PBEsol predicts that TaTc (Pm-3m) has a phonon-limited resistivity at 300 K along the best direction, with spin-orbit coupling of 3.92 μΩ cm, a ratio of the highest to the lowest resistivity by direction, with spin-orbit coupling of 1, a phonon-limited resistivity at 77 K by Ziman's formula, with spin-orbit coupling of 0.48 μΩ cm, a rise of the phonon-limited resistivity with temperature at 300 K, with spin-orbit coupling of 0.38 % per K, a Drude lifetime of the electrons at 300 K, with spin-orbit coupling of 41.6 fs and a plasma energy in PBEsol, with spin-orbit coupling of 5.48 eV.
r2SCAN+rVV10 predicts that BaMg2IrH8 (R-3m) has a width of the clear window above the lowest plasmon of 0.00 eV, a width of the hyperbolic range of photon energy of 0.00 eV, a chroma C* of 40, a lightness L* of 45, a redness a* of 32 and a yellowness b* of 24.
optB86b-vdW predicts that MoSeTa (P4/nmm) has a volume of 18.3 Å³ per atom.
r2SCAN gives Br2ISe (Imm2) a net moment of 0.00 μB per atom.
r2SCAN+rVV10 predicts that NaLi3TiO4 (I4/m) has a volume of 10.8 Å³ per atom.
r2SCAN+rVV10 predicts that HgS2Ta (R-3m) has a volume of 21.4 Å³ per atom.
HSE06 predicts that CuGaTe4Zn2 (I-4) has a net moment of 0.00 μB per atom.
Boltzmann equation in r2SCAN+rVV10 predicts that BaLiSb (P63/mmc) has a mean lattice thermal conductivity in r2SCAN with dispersion forces at 300 K of 3.75 W/(m K).